Calculated properties

transition-state theory on rev-vdW-DF2//r2SCAN+rVV10 gives the reaction GaCH3(g) + H* → GaH(CH3)* (insertion in a surface bond) at a surface N atom on InN(000-1):H (3/4 ML H, 1.30 nm² supercell) (remark: not checked against measurements) a log10 of the reaction rate per free site in s⁻¹ from the gas at 1 Torr and 400 °C of 3.8, a log10 of the reaction rate per free site in s⁻¹ from the gas at 1 Torr and 550 °C of 3.6, a log10 of the reaction rate per free site in s⁻¹ from the gas at 1 Torr and 700 °C of 3.5, a log10 of the rate constant in s⁻¹ from the adsorbed state at 400 °C of 5.0, a log10 of the rate constant in s⁻¹ from the adsorbed state at 550 °C of 6.5 and a log10 of the rate constant in s⁻¹ from the adsorbed state at 700 °C of 7.6. transition-state theory on r2SCAN+rVV10 predicts that the reaction O-TiCl3* + H2O → O-TiCl2(OH)* + HCl (co-reactant's ligand exchange; following O-H* + TiCl4 → O-TiCl3* + HCl; the grafted Ti is bonded to one O and two OH of the surface) on hydroxylated α-Al2O3(0001) surface bearing 15.3 bridging OH per nm² (cell area 1.37 nm²) (remark: this method missed its lab check on barriers; the products lie above the transition state) has a log10 of the reaction rate per free site (s⁻¹) from the gas phase at 1 Torr and 100 °C of 0.4, a log10 of the reaction rate per free site (s⁻¹) from the gas phase at 1 Torr and 200 °C of 0.7, a log10 of the reaction rate per free site (s⁻¹) from the gas phase at 1 Torr and 300 °C of 0.9, a log10 of the reaction rate per free site (s⁻¹) from the gas phase at 1 Torr and 400 °C of 1.0, a log10 of the rate constant (s⁻¹) for reaction from the adsorbed state at 100 °C of 0.7 and a log10 of the rate constant (s⁻¹) for reaction from the adsorbed state at 200 °C of 3.1.